HfVN2(11-20) (P-6m2), 3.6 Å film by r2SCAN => average DOS within approximately ±0.2 eV of the Fermi level 0.451 states/eV per atom, spin polarization near EF 11.33 %, largest on-site spin moment 1.489 μ_B
ordered GeS0.25Te0.75 (Cm), neutral germanium-on-sulfur antisite (GeS), 32-atom cell, from the pure elements by r2SCAN => ΔEf 1.55 eV
BN (boron nitride) (P-6m2), atomically thin sheet, 3 layers by r²SCAN+rVV10 => electron affinity χ 1.02 eV; vs lab value: BN (cubic, F-43m): electron affinity -0.3 eV
CsI3 (cesium triiodide) (Pnma), (0 0 1) face, 5.0 Å film by PBE (remark: doubtful: it includes the strain energy of another functional's geometry) => E_surf 0.05 J/m2
NaCl-type strontium sulphide(0 0 1), 11.8 Å film by LDA => E_surf 0.51 J/m2
ordered Ta0.5Nb0.5B (Amm2) by PBEsol => E_f -0.87 eV/atom
HfSiC2(11-20) (P3m1), 6.6 Å film by PBE => calculated electronic band gap 0.99 eV
Cd2HgS3 (P3m1) by PET-OMat-S (machine-learned potential) => volume 26.4 Å^3/atom
Ti3Cu2Al(0 1 0) (Pmmn), 8.3 Å film by LDA => work function Φ 4.35 eV
C54-titanium disilicide(0 1 0), 4.1 Å film by AM05 => work function Φ 4.22 eV; vs lab value: TiSi2 (Fddd): work function 3.95 eV
Cu2O (Pn-3m), neutral Cu vacancy, 48-atom cell, O-rich by revPBE => ΔEf -0.04 eV
ordered In0.5Al0.5Sb(11-20) (P3m1), 4.5 Å film by HSE06@PBE => calculated minimum vertical band gap 1.988 eV